r²SCAN+rVV10 gives NaZrBr4 (P2/m) a magnetization M of 0.00 μ_B/atom.
r²SCAN predicts that FePd8Au2 (C2/m, No. 12) has a magnetization M of 0.52 μ_B/atom.
r²SCAN+U gives Rb3Cu2NiCl9 (P-3m1) a magnetization M of 0.00 μ_B/atom.
r²SCAN predicts that Al2IrO6 (P42/mnm, No. 136) has a magnetization M of 0.00 μ_B/atom.
r²SCAN predicts that K7Ag3O8 (P1) has a magnetization M of 0.00 μ_B/atom.
r²SCAN predicts that Zn4MnSe5 (Cm, No. 8) has a magnetization M of 0.00 μ_B/atom.
r²SCAN predicts that MnGaIO6 (P-31c, No. 163) has a magnetization M of 0.00 μ_B/atom.
r²SCAN gives Gd3InN (Pm-3m, No. 221) a magnetization M of 4.38 μ_B/atom.
r²SCAN+rVV10 gives Tl3HgNp3S8 (P-1, No. 2) a magnetization M of 0.67 μ_B/atom.
r²SCAN gives La2Fe3Ni (R-3m, No. 166) a magnetization M of 0.00 μ_B/atom.
r²SCAN gives FeNiIr6 (P4/mmm, No. 123) a magnetization M of 0.28 μ_B/atom.
r²SCAN predicts that CuVS2 (P63/mmc) has a magnetization M of 0.00 μ_B/atom.